{"compound": "ordered Cd₀.₅Zn₀.₅W₂O₅", "space_group": "Amm2, #38", "method": "DFT-r2SCAN", "density ρ [g cm⁻³]": 8.025, "average nearest-neighbor distance ⟨dNN⟩ [Å]": 1.932, "lattice parameter along the a axis [Å]": 10.74, "cell parameter along the b axis [Å]": 3.474, "lattice constant c [Å]": 11.90, "avg. NN distance at the W site (6 neighbors) [Å]": 2.124}
{"compound": "FeSi", "space_group": "C2/m, #12", "method": "DFT-PBE", "density ρ [g cm⁻³]": 5.708, "average nearest-neighbor distance ⟨dNN⟩ [Å]": 2.348, "lattice parameter along the a axis [Å]": 11.21, "cell parameter along the b axis [Å]": 3.768, "lattice constant c [Å]": 4.768, "conventional-cell β [deg]": 104.0, "lab value": "FeSi (P213): density 6.1 g/cm³"}
{"compound": "GaAl₂Bi₃", "space_group": "P3m1, #156", "method": "DFT-PBEsol", "density ρ [g cm⁻³]": 6.509, "average nearest-neighbor distance ⟨dNN⟩ [Å]": 2.744, "lattice parameter along the a axis [Å]": 4.489, "lattice constant c [Å]": 10.97, "avg. NN distance at the Bi site (4 neighbors) [Å]": 2.747}
{"compound": "InB2N3", "space_group": "R32", "method": "r2SCAN+D3(BJ)", "density ρ [g cm⁻³]": 3.528, "average nearest-neighbor distance ⟨dNN⟩ [Å]": 1.564, "lattice parameter along the a axis [Å]": 4.425, "lattice constant c [Å]": 29.72, "avg. NN distance at the In site (3 neighbors) [Å]": 2.145}
{"compound": "ZnSnO2", "space_group": "Imma", "method": "PBE+D3(BJ)", "density ρ [g cm⁻³]": 5.337, "average nearest-neighbor distance ⟨dNN⟩ [Å]": 2.076, "lattice parameter along the a axis [Å]": 5.509, "cell parameter along the b axis [Å]": 5.585, "lattice constant c [Å]": 8.740, "avg. NN distance at the Zn site (4 neighbors) [Å]": 2.022}
{"compound": "TiPdTe4", "space_group": "P2/m", "method": "rVV10", "density ρ [g cm⁻³]": 6.628, "average nearest-neighbor distance ⟨dNN⟩ [Å]": 2.776, "lattice parameter along the a axis [Å]": 6.089, "cell parameter along the b axis [Å]": 4.003, "lattice constant c [Å]": 6.833, "conventional-cell β [deg]": 90.15}
{"compound": "RuVSi₄", "space_group": "P4/mmm, #123", "method": "DFT-PBEsol", "density ρ [g cm⁻³]": 5.072, "average nearest-neighbor distance ⟨dNN⟩ [Å]": 2.477, "lattice parameter along the a axis [Å]": 3.496, "lattice constant c [Å]": 7.080, "avg. NN distance at the V site (8 neighbors) [Å]": 2.499}
{"compound": "Gd₂AuAs₄", "space_group": "P4̄m2, #115", "method": "DFT-PBEsol", "density ρ [g cm⁻³]": 8.996, "average nearest-neighbor distance ⟨dNN⟩ [Å]": 2.727, "lattice parameter along the a axis [Å]": 3.952, "lattice constant c [Å]": 9.588, "average distance from the As site to the atoms in its nearest-neighbour shell [Å]": 3.102}
{"compound": "Ti5NbO10", "space_group": "Amm2", "method": "DFT-PBEsol", "density ρ [g cm⁻³]": 4.432, "average nearest-neighbor distance ⟨dNN⟩ [Å]": 1.929, "lattice parameter along the a axis [Å]": 9.953, "cell parameter along the b axis [Å]": 3.790, "lattice constant c [Å]": 9.778, "avg. NN distance at the Nb site (6 neighbors) [Å]": 2.052}
{"compound": "TiCo₂Hg", "space_group": "Fm3̄m, #225", "method": "DFT-PBE", "density ρ [g cm⁻³]": 10.89, "average nearest-neighbor distance ⟨dNN⟩ [Å]": 2.627, "lattice parameter along the a axis [Å]": 6.067, "avg. NN distance at the Hg site (8 neighbors) [Å]": 2.627}
{"compound": "HfSiCSn", "space_group": "P3m1", "method": "DFT-PBE", "remark": "doubtful: the cell's symmetry or starting geometry may have kept it from a lower structure", "density ρ [g cm⁻³]": 7.372, "average nearest-neighbor distance ⟨dNN⟩ [Å]": 2.140, "lattice parameter along the a axis [Å]": 3.346, "lattice constant c [Å]": 7.837, "avg. NN distance at the Hf site (3 neighbors) [Å]": 2.812}
{"compound": "Co₄N", "space_group": "P4̄3m, #215", "method": "DFT-PBE", "density ρ [g cm⁻³]": 7.914, "average nearest-neighbor distance ⟨dNN⟩ [Å]": 1.765, "lattice parameter along the a axis [Å]": 3.742, "average distance from the Co site to the atoms in its nearest-neighbour shell [Å]": 1.765}